Computed values

crystal & symmetry & system & theory & remark & IP [eV] \\
\hline
AsBiSe & #62 & (1 1 0)-oriented surface, film thickness 8.7 Å & hybrid DFT (HSE06) & - & 5.01 \\
AuI6Tl & #12 & (1 0 0)-oriented surface, film thickness 14.4 Å & DFT (r2SCAN) & - & 5.97 \\
Al2As2BP & #156 & (11-20)-oriented surface, film thickness 9.4 Å & HISS+SOC & - & 5.58 \\
K2S4SrZn2 & #12 & (0 1 0)-oriented surface, film thickness 6.0 Å & hybrid DFT (HSE06) & - & 3.47 \\
BaClHO & #62 & (0 1 0)-oriented surface, film thickness 11.9 Å & DFT (r2SCAN) & - & 5.80 \\
BGaInP3 & #8 & (0 1 0)-oriented surface, film thickness 7.3 Å & hybrid DFT (HSE06) & - & 5.64 \\
MoSe4Ta & #8 & 2D form, number of layers: 1 & HSE06+D3(BJ) & doubtful: this k-mesh is coarse for a metal & 5.79 \\
Bi2PbS4 & #166 & 2D form, thickness of 2 layers & SCAN & - & 6.34 \\
BaF8Mo2 & #71 & (0 1 0)-oriented surface, film thickness 8.3 Å & hybrid DFT (HSE06) & not the ground state & 6.41 \\
SrZnO2 (strontium zinc oxide) & #62 & (0 1 0)-oriented surface, film thickness 6.6 Å & HSE12 & - & 6.14 \\
Mo3S2Se4 & - & 2D form & SG4 & doubtful & 5.15 \\
Br6LiRb2Rh & #164 & (11-20)-oriented surface, film thickness 7.3 Å & hybrid DFT (HSE06) & - & 6.78 \\